r²SCAN gives an O atom (bonded to 2 In and 1 Ga; 3.19 Å from the defect) at interstitial H (charge +1; as a hydroxyl; nearest metals Ga at 2.5 Å, In at 2.8 Å, In at 2.9 Å, In at 3.0 Å and In at 3.0 Å) in a-InGaZnO₄ at a low density of 4.75 g/cm³ (remark: such values missed their lab check; a learned potential made the glass; includes a lasting rearrangement of the glass) a ¹⁷O NMR quadrupolar coupling parameter C_Q of 4.76 MHz and a η_Q of 0.34.
r²SCAN gives an O atom (bonded to 1 In, 1 Ga and 1 Zn; 3.13 Å from the defect) at interstitial H (charge -1; as H on metal; nearest metals Zn at 1.8 Å, In at 1.9 Å, Zn at 2.4 Å, In at 3.3 Å and Zn at 3.4 Å) in amorphous In-Ga-Zn oxide (In:Ga:Zn = 2:1:2) (remark: such values missed their lab check; a learned potential made the glass; usually not the lowest form at this charge) a ¹⁷O NMR quadrupolar coupling parameter C_Q of 4.30 MHz and a η_Q of 0.51.
r²SCAN predicts that an O atom (bonded to 3 Zn; 3.64 Å from the defect) at interstitial H (charge -1; as H on metal; nearest metals Zn at 1.6 Å, Zn at 2.7 Å, Zn at 2.8 Å, Zn at 3.0 Å and Zn at 3.2 Å) in a-GaZnO (Ga:Zn = 1:5) (remark: such values missed their lab check; a learned potential made the glass; usually not the lowest form at this charge; includes a lasting rearrangement of the glass) has a ¹⁷O NMR quadrupolar coupling parameter C_Q of 4.40 MHz and a η_Q of 0.47.
HSE06 on r2SCAN geometries gives an O atom (bonded to 2 In, 1 Ga and 1 Zn at 1.84 to 2.23 Å) in a-In–Ga–Zn–O with cation ratio In:Ga:Zn = 3:1:1 (quenched sample no. 4, free of defects) (remark: such values missed their lab check; a learned potential made the glass) a ¹⁷O NMR quadrupolar coupling parameter C_Q of 2.74 MHz.
HSE06 on r2SCAN geometries gives an O atom (bonded to 1 In and 2 Ga; 3.22 Å from the defect) (the higher in coupling of 2 such) at an O vacancy holding one H (charge +1; as H on metal; the missing O was bonded to 1 In and 2 Ga; nearest metals Ga at 1.9 Å, Ga at 2.0 Å, In at 2.3 Å, In at 3.3 Å and Ga at 3.5 Å) in a-InGaO (In:Ga = 1:2) (remark: such values missed their lab check; a learned potential made the glass) a ¹⁷O NMR quadrupolar coupling parameter C_Q of 4.74 MHz.
HSE06 on r2SCAN geometries predicts that an O atom (bonded to 1 In, 1 Ga and 1 Zn at 1.81 to 2.01 Å) in a-In–Ga–Zn–O with cation ratio In:Ga:Zn = 4:2:3 (quenched sample no. 1, free of defects) (remark: such values missed their lab check; a learned potential made the glass) has a ¹⁷O NMR quadrupolar coupling parameter C_Q of 5.92 MHz.
LAK on r2SCAN geometries gives an O atom (bonded to 2 In and 1 Ga; 3.44 Å from the defect) at an O vacancy (charge +2; the missing O was bonded to 4 In; nearest metals In at 2.0 Å, In at 2.2 Å, In at 2.3 Å, In at 3.0 Å and Ga at 3.2 Å) in a-InGaO (In:Ga = 3:1) (remark: such values missed their lab check; a learned potential made the glass) a ¹⁷O NMR quadrupolar coupling parameter C_Q of -3.83 MHz.
LAK on r2SCAN geometries predicts that an O atom (bonded to 2 In and 2 Zn at 1.90 to 2.29 Å) in a-InZnO (In:Zn = 1:1) (quenched sample no. 2, free of defects) (remark: such values missed their lab check; a learned potential made the glass) has a ¹⁷O NMR quadrupolar coupling parameter C_Q of 2.60 MHz.
HSE06 on r2SCAN geometries predicts that an O atom (bonded to 1 In, 1 Ga and 1 Zn; 3.01 Å from the defect) at an O vacancy (charge +2; the missing O was bonded to 2 In and 2 Ga; nearest metals In at 2.2 Å, In at 2.5 Å, Ga at 2.5 Å, Ga at 2.6 Å and In at 3.0 Å) in a-In–Ga–Zn–O with cation ratio In:Ga:Zn = 2:1:1 (remark: such values missed their lab check; a learned potential made the glass; includes a lasting rearrangement of the glass) has a ¹⁷O NMR quadrupolar coupling parameter C_Q of -4.57 MHz.
r²SCAN predicts that an O atom (bonded to 3 Ga; 2.80 Å from the defect) at interstitial H (charge -1; as a hydroxyl; nearest metals Ga at 2.4 Å, Ga at 2.4 Å, Zn at 2.9 Å, Ga at 2.9 Å and Ga at 3.3 Å) in a-GaZnO (Ga:Zn = 5:1) (remark: such values missed their lab check; a learned potential made the glass; metals trap two of the electrons, and in HSE06 such forms are almost never as stable as charge +1) has a ¹⁷O NMR quadrupolar coupling parameter C_Q of 4.79 MHz and a η_Q of 0.80.
r²SCAN gives an O atom (bonded to 2 Ga and 1 Zn; 3.90 Å from the defect) at an O vacancy (charge 0; the missing O was bonded to 2 Ga and 1 Zn; nearest metals Ga at 1.3 Å, Ga at 1.7 Å, Zn at 2.3 Å, Ga at 3.1 Å and Zn at 3.1 Å) in a-In–Ga–Zn–O with cation ratio In:Ga:Zn = 1:3:6 (remark: such values missed their lab check; a learned potential made the glass) a ¹⁷O NMR quadrupolar coupling parameter C_Q of 5.79 MHz and a η_Q of 0.48.
LAK on r2SCAN geometries predicts that an O atom (bonded to 1 In, 1 Ga and 1 Zn; 3.83 Å from the defect) at interstitial H (charge +1; as a hydroxyl; nearest metals Ga at 2.4 Å, Zn at 2.6 Å, In at 2.6 Å, Ga at 3.1 Å and Ga at 3.5 Å) in a-In–Ga–Zn–O with cation ratio In:Ga:Zn = 1:1:4 (remark: such values missed their lab check; a learned potential made the glass) has a ¹⁷O NMR quadrupolar coupling parameter C_Q of 4.42 MHz.
r2SCAN with semicore states predicts that an O atom (bonded to 3 In at 2.04 to 2.11 Å) in a-In₂O₃ (quenched sample no. 2, free of defects) (remark: such values missed their lab check; a learned potential made the glass; the sign means little, as η is near 1) has a ¹⁷O NMR quadrupolar coupling parameter C_Q of -3.60 MHz.
LAK on r2SCAN geometries gives an O atom (neighbours Ga at 1.92 Å (which has 4 O), Zn at 1.99 Å (4 O), Ga at 2.06 Å (3 O), In at 2.39 Å (6 O); 3.6 Å from the defect) at an O vacancy (charge 0; the missing O was bonded to 3 Ga; nearest metals Ga at 1.6 Å, Ga at 1.8 Å, Ga at 2.4 Å, Zn at 2.7 Å and Ga at 3.5 Å) in a-In–Ga–Zn–O with cation ratio In:Ga:Zn = 1:2:1 (remark: such values missed their lab check; a learned potential made the glass) a ¹⁷O NMR quadrupolar coupling parameter C_Q of -2.54 MHz and a η_Q of 0.10.
r2SCAN with semicore states gives an O atom (bonded to 4 Zn at 1.97 to 2.02 Å) in amorphous In-Zn oxide (In:Zn = 1:5) (defect-free, quenched sample 2) (remark: such values missed their lab check; a learned potential made the glass) a ¹⁷O NMR quadrupolar coupling parameter C_Q of 2.92 MHz.
HSE06 on r2SCAN geometries predicts that an O atom (bonded to 1 In and 2 Ga; 3.95 Å from the defect) at interstitial H (charge -1; as H on metal; nearest metals Zn at 1.7 Å, Zn at 1.7 Å, Zn at 2.4 Å, Zn at 3.1 Å and In at 3.1 Å) in amorphous In-Ga-Zn oxide (In:Ga:Zn = 1:3:2) (remark: such values missed their lab check; a learned potential made the glass; usually not the lowest form at this charge) has a ¹⁷O NMR quadrupolar coupling parameter C_Q of 5.24 MHz.